Simulation summary

Q: What does SevenNet-l3i5+D3(BJ) (machine-learned potential) give for monoclinic CCl₃F₃Ge (C2/m, #12)?
A: The formation enthalpy is -1.29 eV atom⁻¹.

Q: What does RPA@PBEsol give for FeCoPb (P63/mmc) (remark: doubtful: it includes the strain energy of another functional's geometry)?
A: The formation enthalpy is 0.39 eV atom⁻¹.